Simulation summary

The reaction O-H* + HfCp(NMe2)3 → O-Hf(C5H5)(NMe2)2* + HNMe2 (HfCp(NMe2)3 = (cyclopentadienyl)tris(dimethylamido)hafnium) on 4H-SiC(0001) surface with one OH group bonded to each topmost Si (A = 0.98 nm², P = 10 Pa) was studied in transition-state theory on HSE06-D3(BJ)//r²SCAN+rVV10 (remark: r2SCAN+rVV10 missed its lab check on sticking probabilities; a higher saddle may lie on the way; on the hexagonally stacked one of this polytype's two terraces), where its log10 of the net rate per site in s⁻¹ at 150 °C, ignoring competing reactions equals 2.9, its log10 of the net rate per site in s⁻¹ at 250 °C, ignoring competing reactions equals 1.6, its log10 of the net rate per site in s⁻¹ at 350 °C, ignoring competing reactions equals 0.7 and its log10 of the net rate per site in s⁻¹ at 450 °C, ignoring competing reactions equals 0.1.

Triisobutylaluminium adsorbed on a full inhibitor layer of butanethiol (bound by BuSH → C4H9S* + ½ H2; 5.9 per nm²) on bare Mo(110) (1.54 nm² cell) was studied in optB88-vdW//r²SCAN+rVV10 (remark: not checked against measurements), where its molecular ΔE_ads (negative for binding) equals -0.95 eV.

W(CO)6 adsorbed on a full inhibitor layer of (dimethylamino)trimethylsilane (bound by SiMe3(NMe2) → SiC5H14N* + ½ H2; 2.0 per nm²) on clean W(110) (simulation cell cross-section 1.48 nm²) was studied in r²SCAN+rVV10, where its nearest-neighbor distance from the molecule's C to inhibitor H equals 2.64 Å, its precursor W height relative to the top of the undisturbed layer (highest heavy atom) equals 2.2 Å and its sum of the Bader net atomic charges over the adsorbed molecule equals -0.09 e.

The reaction HfCl4 → HfCl3* + Cl* at a full inhibitor layer of aniline (bound by aniline → C6H6N* + H*; 2.7 per nm²), less one molecule per cell, on pristine amorphous Al2O3 (A = 1.11 nm², P = 10 Pa) was studied in transition-state theory on ωB97M-V//r²SCAN+rVV10 (remark: not checked against measurements; one patch of a glass that a learned potential made; the product can fall back, so it assumes a further step that takes 1 s; with estimated vibrations), where its log10 of the net rate per site in s⁻¹ at 150 °C, ignoring competing reactions equals 0.1, its log10 of the net rate per site in s⁻¹ at 250 °C, ignoring competing reactions equals 0.3 and its log10 of the net rate per site in s⁻¹ at 350 °C, ignoring competing reactions equals 0.3.

The reaction [C8H17S]* + Ru(tmm)(CO)3 → [C8H17S]Ru(tmm)(CO)2* + CO (Ru(tmm)(CO)3 = tricarbonyl(trimethylenemethane)ruthenium) at a full inhibitor layer of 1-octanethiol (bound by OctSH → C8H17S* + ½ H2; 5.7 per nm²) on clean Ru(0001) (A = 1.57 nm², P = 10 Pa) was studied in transition-state theory on optB88-vdW//r²SCAN+rVV10 (remark: not checked against measurements; from a constrained structure, not a true saddle; the final products' energy is unknown; with estimated vibrations), where its log10 of the net rate per site in s⁻¹ at 150 °C, ignoring competing reactions equals -43.0, its log10 of the net rate per site in s⁻¹ at 250 °C, ignoring competing reactions equals -35.1 and its log10 of the net rate per site in s⁻¹ at 350 °C, ignoring competing reactions equals -29.6.

Within r²SCAN+rVV10, the reaction [C4H9S]* + MoO2Cl2 → Cl* + [C4H9S]MoO2Cl at a full inhibitor layer of butanethiol (bound by BuSH → C4H9S* + ½ H2; 5.7 per nm²) on clean Ir(111) (simulation cell cross-section 1.59 nm²) (remark: not checked against measurements) is found to have a ΔE, separated reactants → separated products of 2.19 eV.

The reaction [C4H9O3P]H* + MoCl5 → [C4H9O3P]MoCl4* + HCl at a full inhibitor layer of butylphosphonic acid (bound by BuPO3H2 + OH* → PC4H10O3* + H2O; 3.4 per nm²), less one molecule per cell, on amorphous MoO3, OH coverage 4.1 nm⁻² (native MoOx model) (simulation cell cross-section 1.46 nm²) was studied in optB88-vdW//r²SCAN+rVV10 (remark: not checked against measurements; a chelated product may be lower; one patch of a glass that a learned potential made; the reference layer relaxed to a lower form), where its ΔE, separated reactants → separated products equals 0.16 eV.

The reaction [C4H9S]* + Ru(EtCp)2 → EtCp* + [C4H9S]Ru(EtCp) (Ru(EtCp)2 = bis(ethylcyclopentadienyl)ruthenium) at a full inhibitor layer of butanethiol (bound by BuSH → C4H9S* + H*; 4.4 per nm²) on bare Pnma-NiSi(010) (b < a, c) (A = 1.13 nm², P = 10 Pa) was studied in transition-state theory on rev-vdW-DF2//r²SCAN+rVV10 (remark: not checked against measurements; from a constrained structure, not a true saddle; the slab has a lower form; with estimated vibrations), where its base-10 logarithm of the unimolecular rate constant from the adsorbed state in s⁻¹ at 250 °C equals -38.9.